Computed values

CoScF6 in P2_1/c, monoclinic
functional: r2SCAN+U
lead of parallel spins over the best other order: -114 meV per magnetic atom

CuV2O6 in I4_122, tetragonal
functional: r2SCAN meta-GGA
lead of parallel spins over the best other order: 1 meV per magnetic atom

MnFeO2(OH)2 in Cc
functional: r2SCAN+U
lead of parallel spins over the best other order: -98 meV per magnetic atom

Be2MnO4 in C2/m, monoclinic
functional: r2SCAN+U
lead of parallel spins over the best other order: -2 meV per magnetic atom